Crystal & Theory & Remark & Maximum possible log10 k∞ at 200 °C, k∞ in s⁻¹ & Maximum possible log10 k∞ at 300 °C, k∞ in s⁻¹ & Maximum possible log10 k∞ at 400 °C, k∞ in s⁻¹ \\
\hline
gas-phase reaction Ca(OiPr)2 → Ca(OiPr) + OiPr & a collision-limit estimate on PBE0-D3(BJ) & not checked against measurements & -23.8 & -16.4 & -11.2 \\
gas-phase reaction MgClBr → MgCl + Br & a collision-limit estimate on ωB97M-V//PBE0-D3(BJ) & not checked against measurements & -27.7 & -20.0 & -14.6 \\
gas-phase reaction AlMeCl2 → AlCl2 + Me & a collision-limit estimate on ωB97M-V//PBE0-D3(BJ) & not checked against measurements & -21.6 & -14.7 & -9.9 \\
gas-phase reaction GeCl(NMe2)3 → Ge(NMe2)3 + Cl & a collision-limit estimate on r2SCAN-D4//PBE0-D3(BJ) & not checked against measurements & -26.4 & -18.9 & -13.6 \\